Simulation summary

Calculations on a single Ta adatom on bare Ge(100), with buckled dimers (p(2×2)) with r2SCAN+rVV10 (remark: may depend on the cell and k-mesh) yield a shortest distance to an Ge atom at the transition state of the lowest-barrier hop of 2.46 angstrom, a z_TS − z_top(clean) for the lowest-barrier hop of 0.83 angstrom, a QTAIM (Bader) charge at the saddle point of the lowest-barrier hop of 0.79 e and an absolute value of the Hirshfeld-projected spin moment on the adatom, easiest-hop TS of 1.92 μB.